Compound  Space group  Case  Method  Remark  Result
infinite-layer CuCaO2  -  Sc-on-Ca substitution, 1 of 8 replaced  DFT-HSE06  -  substitution energy E_sub -1.75 eV
AgLa4Mg3  #123  -  r²SCAN+SOC  -  density of states N(E) averaged over approximately EF ± 0.4 eV 0.987 states/eV per atom
NiCu4Si2S7  #1  -  DFT-HSE06  -  density of states N(E) averaged over approximately EF ± 0.4 eV 0.008 states/eV per atom; largest on-site spin moment 1.456 μB
CuSrO6I  #149  -  DFT-r2SCAN  doubtful  reciprocal of the direction-averaged inverse hole effective mass 4.316 m_0
Sn4CuNi2(10-11) surface  #166  d_slab = 10.7 Å  DFT-HSE06  -  density of states N(E) averaged over approximately EF ± 0.2 eV 0.305 states/eV per atom
Rh6MnW  #123  -  DFT-r2SCAN  -  net spin moment 0.47 Bohr magnetons per atom
cesium metaphosphate (CsPO3)  #62  neutral missing O atom (2-fold site), calculated in a cell of 40 atoms  DFT-r2SCAN  -  calculated maximum gap around the Fermi energy 5.453 eV; calculated gap between the highest occupied and lowest unoccupied levels 5.453 eV
bismuth selenide (Bi2Se3)  #2  neutral missing Se atom (4-fold site), 30-atom supercell, Bi-rich conditions  DFT-HSE06  doubtful: it includes the strain energy of another functional's geometry  E_form 1.11 eV
GaZn2Ir3(010) surface  #65  d_slab = 19.1 Å  DFT-r2SCAN  -  surface formation energy 2.06 J m-2
Ga8P2As5Sb  Pm  Si substituting for Ga (site 5 of 8), 1 in 16  DFT-HSE06  doubtful: it includes the strain energy of another functional's geometry  substitution energy E_sub 1.69 eV
PtTa2  #139  -  EAM (force field)  doubtful: it relaxed to a cell whose proportions differ from the given one's by over 8%  lowest zone-center optical phonon frequency (negative if imaginary) 56.26 cm-1
CuCo8  #139  -  DFT-PBEsol  -  density of states N(E) averaged over approximately EF ± 0.4 eV 1.078 states/eV per atom; spin polarization around the Fermi energy -59.05 %; largest on-site spin moment 1.621 μB
Ni3Co2Si10  #139  -  DFT-r2SCAN  -  density of states N(E) averaged over approximately EF ± 0.4 eV 0.155 states/eV per atom
Ge2Bi2Se5  P-3m1  -  rSCAN  -  calculated Eg (direct) 0.628 eV
perovskite zinc metagermanate  #62  Mg-on-Ge substitution, 1 of 8 replaced  r²SCAN+D3(BJ)  -  calculated maximum gap around the Fermi energy 2.855 eV; calculated gap between the highest occupied and lowest unoccupied levels 0.000 eV
Au4AgBa2Sb3  #21  Pt-on-Au substitution (site 3 of 3), 1 of 12 replaced  MS-PBEl  -  density of states N(E) averaged over approximately EF ± 0.4 eV 0.307 states/eV per atom
Ga4Pt3RuY2  #115  neutral Pt-on-Ga antisite defect (site 1 of 3), 30-site supercell, all Δμ = 0 relative to the elemental phases  DFT-PBEsol  -  E_form 0.74 eV
CsFrTeCl6  #216  -  DFT-PBEsol  -  incompressibility 11 GPa
Ag2Au  #70  Cu-on-Au substitution, 1 of 8 replaced  DFT-PBEsol  -  density of states N(E) averaged over approximately EF ± 0.4 eV 0.290 states/eV per atom
NiPd3SiGe3  #6  -  DFT-r2SCAN  -  ρ 8.560 g/cm³; average nearest-neighbor distance 2.427 Å; lattice parameter a 5.597 Å; lattice constant b 3.516 Å; lattice constant c 6.151 Å; lattice parameter β (conventional cell) 90.05 deg
Au2CsF7(001) surface  #15  d_slab = 6.3 Å  DFT-r2SCAN  -  surface formation energy 0.11 J m-2
Hf2YN3(11-20) surface  #164  d_slab = 8.1 Å  DFT-r2SCAN  -  surface formation energy 2.62 J m-2
K2HSBr  P21/m  -  r²SCAN+D4  -  effective mass of electrons 0.41 m_0
NbTa2HfC4  #25  neutral missing Ta atom (site 1 of 2), calculated in a cell of 32 atoms  r²SCAN+SOC  doubtful  density of states N(E) averaged over approximately EF ± 0.4 eV 0.245 states/eV per atom
Li2SeI6  #148  nanosheet, 2 ML  r²SCAN+D3(BJ)  -  electron affinity (EA) 4.71 eV
La4Mg3  #10  neutral missing La atom (15-fold site), calculated in a cell of 28 atoms  DFT-PBEsol  -  density of states N(E) averaged over approximately EF ± 0.4 eV 1.375 states/eV per atom
Mo4Nb3  #148  -  DFT-HSE06  doubtful: it includes the strain energy of another functional's geometry  formation energy from the elements -0.13 eV atom⁻¹
Sn2IrRhBa  #119  -  DFT-r2SCAN  -  density of states N(E) averaged over approximately EF ± 0.4 eV 0.419 states/eV per atom
IGZO (InGaZnO4)  #160  Ir-on-Ga substitution, 1 of 4 replaced  DFT-r2SCAN  -  lattice parameter a 3.344 Å; lattice constant c 25.76 Å; ⟨dNN⟩ (dopant site, 5-fold coordination) 2.043 Å; volume change per atom 2.016 %
Ga4CoIrSc2(010) surface  #38  d_slab = 10.2 Å  vdW-DF3-opt2  -  vacuum work function 4.56 eV
BaLaNiBiO6  Cm  P substituting for Bi, 1 in 4  DFT-PBEsol  doubtful: the moment doesn't fit the electron count, so bands are partly filled on this k-mesh  total spin magnetic moment of the cell 2.584 μB; largest on-site spin moment 0.742 μB
lutetium scandate (LuScO3)  #62  (100) surface, d_slab = 11.3 Å  HSE12  doubtful: it includes the strain energy of another functional's geometry  surface formation energy 1.44 J m-2